compound  space group  system  theory  remark  CBM effective mass [m₀]
BaCaCdP<sub>2</sub>  Cmc2<sub>1</sub>, orthorhombic  in the BaCaZnP<sub>2</sub> lattice  GGA-PBEsol  -  0.36
Ca<sub>3</sub>In<sub>3</sub>Si<sub>2</sub>TaO<sub>14</sub>  P321, trigonal  -  GGA-PBEsol  -  0.48
Mg2NbN3  Cmce  -  GGA-PBEsol  doubtful  0.78
ordered AlP<sub>0.25</sub>As<sub>0.75</sub>  Amm2, orthorhombic  -  WC  -  0.30
Zr3TiO8  I-42m  -  HSE06 hybrid DFT  doubtful  2.57
FePb<sub>2</sub>TaO<sub>6</sub>  I4/m, tetragonal  -  r2SCAN meta-GGA  not the ground state; doubtful  0.97
ordered Cd<sub>0.25</sub>Zn<sub>0.75</sub>O  P-4m2, tetragonal  -  HSE06 hybrid DFT  -  0.22
ScInGaAlAs<sub>4</sub>  Pm, monoclinic  at 1 gigapascals  r2SCAN meta-GGA  doubtful  0.13